optB88-vdW on rev-vdW-DF2 geometries run on bare (111)-oriented nickel surface, ordered monolayer of the carboxylic acid C13H23F3O2 (R-COOH → RCOO* + ½ H2, R = 12,12,12-trifluorododecyl), Γ = 4.81 molecules nm⁻², 1/cell (remark: not checked against measurements; uncertain by about 0.2 μB) finished: coating-induced spin moment change of the ferromagnetic slab = 0.2 μB per molecule